Computed values

unsupported ultrathin film of rutile-phase GeO2 (P42/mnm) consisting of 4 cation planes parallel to (110), at +2% biaxial strain, bare; r²SCAN+rVV10 (remark: not checked against measurements); effective coordination number (ECoN) of cation layer 1, counted from the surface (average of the two surfaces) 5.2; effective coordination number (ECoN) of cation layer 2, counted from the surface (average of the two surfaces) 5.9
formation of Hhfac* and OOH* from hfac* and H2O2* on Rh(111), Hhfac: hexafluoroacetylacetone (enol), hfac: hexafluoroacetylacetonate; harmonic transition-state theory on optB88-vdW//rev-vdW-DF2 (remark: the same calculation in rev-vdW-DF2 missed its lab check on barriers; a lower minimum lies just before the saddle); log10 of the forward rate constant in s⁻¹ at 200 °C, per site at unit coverages 10.7; log10 of the forward rate constant in s⁻¹ at 300 °C, per site at unit coverages 10.8; log10 of the forward rate constant in s⁻¹ at 400 °C, per site at unit coverages 10.9
clean InP(110) surface, reaction AsH3(g) → AsH2* + H* (dissociative adsorption; AsH2 goes to the In atom and H to the P atom) at two bonded surface atoms (bare In and bare P), 1.47 nm² cell; HSE06-D3(BJ)//r²SCAN+rVV10 (remark: r2SCAN+rVV10 missed its lab check on barriers); activation energy E_a measured from the adsorbed state 1.12 eV; TS energy relative to isolated reactants 0.32 eV; activation barrier for the reverse reaction 1.51 eV
reaction Hdmpd* → dmpd* + H* on Ru(0001), Hdmpd: 2,4-dimethyl-1,3-pentadiene, dmpd: 2,4-dimethylpentadienyl; rev-vdW-DF2; length of the breaking C-H bond in the transition state 1.54 Å; absolute value of the transition-state imaginary frequency, frozen slab 935 cm-1; total net Bader charge of the adsorbed species in the TS geometry -0.52 e; zero-point vibrational energy correction to the forward reaction barrier -0.14 eV
Ir adatom on Ir(111), 3% biaxial compression; transition-state theory on RPBE with r²SCAN+rVV10's prefactor (remark: not checked against measurements); adatom hop rate per path along the easy diffusion direction at 25 °C 5.5e+06 s⁻¹; adatom hop rate per path along the easy diffusion direction at 100 °C 7.2e+07 s⁻¹; adatom hop rate per path along the easy diffusion direction at 250 °C 1.4e+09 s⁻¹; adatom hop rate per path along the easy diffusion direction at 400 °C 6.9e+09 s⁻¹
aqueous cleavage of the B-O bond of B(OH)2-OSi(OH)3 (a cluster model of borosilicate glass) by HF with HCl, 3 further explicit waters, etchant at 1 mol/L, its parts already together, associative path; ωB97M-V/SMD//B3LYP-D4 (remark: this method missed its lab check); gas-phase electronic term ΔE‡_gas of the Gibbs energy of activation at 25 °C -75.1 kJ mol⁻¹; continuum solvation term of the activation Gibbs energy ΔG‡ at 25 °C 47.0 kJ mol⁻¹; zero-point energy contribution to the Gibbs free energy of activation at 25 °C 7.8 kJ mol⁻¹; thermal enthalpy part of the Gibbs energy barrier at 25 °C -0.8 kJ mol⁻¹; −TΔ‡S (25 °C) 56.7 kJ mol⁻¹
initially bare amorphous HfO2, after adsorbing 2.5 HCl per nm², 1.20 nm² cell; RPBE//r²SCAN+rVV10 (remark: a rebuilt layer, which a real surface needn't reach; one patch of a glass that a learned potential made); ΔE_vac vs. the unmodified surface (referenced to the potential deep in the slab) 0.02 eV
gas-phase reaction Si(NMe2)3(dmp) → Si(NMe2)3 + dmp, dmp: 3-dimethylaminopropyl; ωB97M-V//PBE0-D3(BJ) (remark: not checked against measurements); bond dissociation energy at 298 K (as an enthalpy) 385.1 kJ mol⁻¹; reaction free energy at 298 K and 1 bar 317 kJ mol⁻¹; reaction free energy at 500 K and 1 bar 268 kJ mol⁻¹; reaction free energy at 700 K and 1 bar 219 kJ mol⁻¹